Simulation summary

Task: estimate the vdW-DF-cx result for orthorhombic Mg₃Sb₂As₂P₂ in Cmm2, orthorhombic ([010] axis strained by +1%, remaining dimensions unchanged).
Answer: density of states within about 0.2 eV of the Fermi level 0.229 states/eV per atom

Task: estimate the DFT-PBEsol result for rhombohedral HfWCSi in R3m, rhombohedral.
Answer: formation energy -0.37 eV per atom